Computed values

HSE06 gives rhombohedral Ga₂Al₅P₇ in No. 160 a formation energy of -0.67 eV per atom. r²SCAN+D3(BJ) gives TiSn3SSe7 in Pm (-1.6% biaxial strain in the (001) plane) a reflectance at 589 nm of 29.30 %, a refractive index at 589 nm of 3.111, an extinction coefficient at 589 nm of 0.837, a refractive index at 193 nm of 2.020 and an extinction coefficient at 193 nm of 2.328. r2SCAN gives YTaBi2O8 in Imm2 (remark: doubtful: the cells may differ in a second way, such as a distortion that only some of them made, so their differences needn't come from the stated change) an energy relative to the Cmmm order of -21.65 meV/atom. Experimentally, Li2MnSnSe4 (orthorhombic) has a density of 4.126 g/cm³ (X-ray density). r2SCAN predicts that tetragonal Li₂MnSnSe₄ in No. 82 has a lattice constant a of 5.954 Å, a lattice constant c of 11.51 Å, a density of 4.096 g/cm³, a mean distance to the nearest neighbour of 2.541 Å, a shortest distance from Li to its first shell of neighbours of 2.539 Å and a longest distance from Li to its first shell of neighbours of 2.583 Å.